First-principles data

## SnZn3Hf4O12 in Im-3, No. 204
MACE-MPA-0 (machine-learned potential) results
Hill shear modulus: 80.09 GPa
VRH Young's modulus: 210.7 GPa
single-crystal elastic constant C11: 346.3 GPa
single-crystal elastic constant C12: 111.6 GPa
single-crystal elastic constant C44: 61.76 GPa
Voigt-Reuss-Hill Poisson ratio ν_VRH: 0.315

## TiZn in Pm-3m, on the lattice of MnZn
DFT (PBEsol) results
remark: doubtful
Hill shear modulus: 84.58 GPa
VRH Young's modulus: 228.1 GPa
single-crystal elastic constant C11: 290.7 GPa
Voigt-Reuss-Hill Poisson ratio ν_VRH: 0.348

## InGa2AlS6 in R3, No. 146
SevenNet-0 (machine-learned potential) results
Hill shear modulus: 18.88 GPa
VRH Young's modulus: 52.18 GPa
single-crystal elastic constant C11: 118.0 GPa
single-crystal elastic constant C12: 77.44 GPa
single-crystal elastic constant C13: 41.64 GPa
single-crystal elastic constant C33: 112.5 GPa

## Zn2SSe in P-4m2, No. 115
CHGNet 0.3.0 (machine-learned potential) results
Hill shear modulus: 19.59 GPa
VRH Young's modulus: 50.23 GPa
single-crystal elastic constant C11: 58.04 GPa
single-crystal elastic constant C12: 21.61 GPa
single-crystal elastic constant C13: 31.68 GPa
single-crystal elastic constant C33: 62.14 GPa